Computed values

Q: What does r²SCAN+U give for LiMn2F7 in C2/c, no. 15?
A: The volume per atom is 11.4 Å³/atom.

Q: What does HSE give for CsLaF4 in P4mm?
A: The calculated band gap is 8.18 eV.

Task: estimate the spin-polarised G₀W₀@HSE06 (with PBE+U's spin-orbit coupling added) result for CdFeF4 in P2/c (start: HSE06).
Answer: QP band gap E_g (G0W0/HSE06, with SOC) 3.94 eV, splitting between majority- and minority-spin CBMs (HSE06-based G0W0, SOC included) 0.00 eV and offset of the lowest unoccupied d level above the conduction band edge from HSE06-based G₀W₀ including spin-orbit coupling 2.59 eV

Q: What does r²SCAN give for HfZrSi2Se2 in P4/nmm, no. 129?
A: The modulus of rigidity is 48 GPa and the modulus of elasticity is 115 GPa.

Q: What does r²SCAN+rVV10 give for PbB2O3F2 in Iba2, no. 45?
A: The bulk elastic modulus is 84 GPa.

Q: What does r²SCAN give for KBaLaI6 in P312, no. 149?
A: The magnetic moment is 0.00 μB per atom.

Task: estimate the r²SCAN result for Mn2ReO6 in P-31m, no. 162.
Answer: D_calc 7.31 g/cc, E_coh per atom 5.33 eV atom⁻¹ and density of states at the Fermi energy 0.33 per eV per atom

Task: estimate the r²SCAN+U result for CdNi2O3 in P-3m1, no. 164.
Answer: ΔE_f -1.21 eV atom⁻¹

Task: estimate the r²SCAN+rVV10 result for Na3VCl6 in P63/mcm, no. 193 (remark: the magnetic order is undecided).
Answer: maximum on-site magnetic moment 1.74 Bohr magnetons, J_s 0.00 T and energetic preference for ferromagnetism over the lowest-lying alternative ordering 0.0 meV per magnetic atom

Task: estimate the r²SCAN+D4 result for Bi4I in C2/m, no. 12.
Answer: ΔE_f -0.12 eV atom⁻¹

Task: estimate the GGA-PBE result for Ca2TaVO6 in P21/c, no. 14.
Answer: maximum on-site magnetic moment 1.36 Bohr magnetons, J_s 0.00 T, absolute DOS spin polarization at E_F 0.0 % and energetic preference for ferromagnetism over the lowest-lying alternative ordering -18 meV per magnetic atom

Q: What does r²SCAN+rVV10 give for BaNiC2 in P4/mmm, no. 123?
A: The D_calc is 4.37 g/cc, the energy above the convex hull of competing phases is 38 meV/atom, the E_coh per atom is 5.73 eV atom⁻¹ and the density of states at the Fermi energy is 0.13 per eV per atom.

Task: estimate the HSE result for SrAg2SiSe4 in I-42m.
Answer: ΔE_f -0.87 eV atom⁻¹

Task: estimate the r²SCAN result for Sr2ZrGeO6 in I4/m, no. 87.
Answer: D_calc 5.82 g/cc and E_coh per atom 6.07 eV atom⁻¹

Q: What does r²SCAN give for BaMg2Bi2 in P-3m1, no. 164?
A: The D_calc is 5.85 g/cc, the energy above the convex hull of competing phases is -101 meV/atom and the E_coh per atom is 2.80 eV atom⁻¹.
In the lab, it shows a density of 5.95 g/cm³ (Al2CaSi2 type, X-ray density).

Q: What does HSE06+D3 give for Cu2ZnSiTe4 in I-42m, no. 121?
A: The calculated band gap is 1.18 eV.
When it is measured, the band gap is 1.47 eV (tetragonal).